Calculated properties

La2Pd3AgSi4 [#115]; r²SCAN; optical absorption per unit volume of a small spherical particle in water between 400 and 700 nm 22 μm²/μm³; optical absorption per unit volume of a small spherical particle in water between 700 and 1350 nm 7.3 μm²/μm³
CaLaNi2P2 [#164]; r²SCAN; main component V_zz of the EFG tensor at P -1.35 ×10²¹ V/m²; EFG asymmetry (P) 0.00